Task: estimate the r²SCAN result for ZnPd2Hf [Pmmn, no. 59].
Answer: lightness in the CIE L*a*b* color space 75, a* 1, CIE 1976 b* coordinate 1 and C* 1

Q: What does r²SCAN give for AlCuBa2 [Amm2, no. 38]?
A: The lightness in the CIE L*a*b* color space is 77, the a* is -1, the CIE 1976 b* coordinate is 6 and the C* is 6.

Task: estimate the r²SCAN result for Ta2InS6 [P-3m1, no. 164].
Answer: lightness in the CIE L*a*b* color space 67, a* -3, CIE 1976 b* coordinate -4 and C* 5

Task: estimate the r²SCAN result for SrPtAuIn [R3m].
Answer: lightness in the CIE L*a*b* color space 79, a* 3, CIE 1976 b* coordinate 11 and C* 11

Q: What does r²SCAN give for C15 LuFe2 [Fd-3m]?
A: The lightness in the CIE L*a*b* color space is 81, the a* is -1, the CIE 1976 b* coordinate is 6 and the C* is 7.

Q: What does r²SCAN give for La2C2Bi [C2/c, no. 15]?
A: The lightness in the CIE L*a*b* color space is 67, the a* is -1, the CIE 1976 b* coordinate is 0.00 and the C* is 1.

Q: What does r²SCAN give for CuMg3Ba [Pm-3m, no. 221]?
A: The lightness in the CIE L*a*b* color space is 79, the a* is 3, the CIE 1976 b* coordinate is -2 and the C* is 4.

Q: What does r²SCAN give for Rh2MoZr3 [P4/mmm, no. 123]?
A: The lightness in the CIE L*a*b* color space is 79, the a* is 1, the CIE 1976 b* coordinate is 3 and the C* is 3.

Q: What does r²SCAN give for La2Pt4Sb3As [P-4m2]?
A: The lightness in the CIE L*a*b* color space is 75, the a* is -2, the CIE 1976 b* coordinate is 1 and the C* is 2.

Task: estimate the r²SCAN result for Al2PdIrSr [P4/nmm, no. 129].
Answer: lightness in the CIE L*a*b* color space 80, a* 1, CIE 1976 b* coordinate 2 and C* 2

Q: What does r²SCAN give for Mn5Sc2B4 [Fmmm, no. 69]?
A: The lightness in the CIE L*a*b* color space is 76, the a* is 2, the CIE 1976 b* coordinate is 3 and the C* is 4.

Q: What does r²SCAN give for AlPtNiZr [F-43m, no. 216]?
A: The lightness in the CIE L*a*b* color space is 73, the a* is -3, the CIE 1976 b* coordinate is 5 and the C* is 6.

Task: estimate the r²SCAN result for Ni7Mg2Ca3 [R-3m, no. 166].
Answer: lightness in the CIE L*a*b* color space 80, a* -1, CIE 1976 b* coordinate 10 and C* 10

Q: What does r²SCAN give for CuRh3Y4 [P4/mmm, no. 123]?
A: The lightness in the CIE L*a*b* color space is 72, the a* is 6, the CIE 1976 b* coordinate is 6 and the C* is 9.

Q: What does r²SCAN give for PtPd2Hf [Cmcm, no. 63]?
A: The lightness in the CIE L*a*b* color space is 79, the a* is -2, the CIE 1976 b* coordinate is -4 and the C* is 4.

Task: estimate the r²SCAN result for PdRu5Sc6 [Immm, no. 71].
Answer: lightness in the CIE L*a*b* color space 71, a* -1, CIE 1976 b* coordinate 4 and C* 4

Q: What does r²SCAN give for Pd2DySi2 [I4/mmm, no. 139]?
A: The lightness in the CIE L*a*b* color space is 77, the a* is 3, the CIE 1976 b* coordinate is 12 and the C* is 12.

Q: What does r²SCAN give for Ga2In2Au3 [C2/m, no. 12]?
A: The lightness in the CIE L*a*b* color space is 88, the a* is 0.00, the CIE 1976 b* coordinate is -1 and the C* is 1.

Task: estimate the r²SCAN result for Au8Mg3 [C2/m, no. 12].
Answer: lightness in the CIE L*a*b* color space 88, a* 1, CIE 1976 b* coordinate 15 and C* 15

Task: estimate the r²SCAN result for Zn3AuSr2 [Fmmm, no. 69].
Answer: lightness in the CIE L*a*b* color space 83, a* 0.00, CIE 1976 b* coordinate -1 and C* 1

Q: What does r2SCAN+rVV10 give for Ca3Rh [Cmcm]?
A: The lightness in the CIE L*a*b* color space is 78, the a* is 1, the CIE 1976 b* coordinate is 4 and the C* is 4.

Q: What does r²SCAN give for Y2MgS3 [I4/mmm]?
A: The lightness in the CIE L*a*b* color space is 71, the a* is -6, the CIE 1976 b* coordinate is 16 and the C* is 17.

Q: What does r²SCAN give for SnPdSe [Pca2_1, no. 29]?
A: The lightness in the CIE L*a*b* color space is 79, the a* is 2, the CIE 1976 b* coordinate is 1 and the C* is 2.

Q: What does r²SCAN give for Sn3Ca7N2 [Cmmm, no. 65]?
A: The lightness in the CIE L*a*b* color space is 69, the a* is -1, the CIE 1976 b* coordinate is -1 and the C* is 1.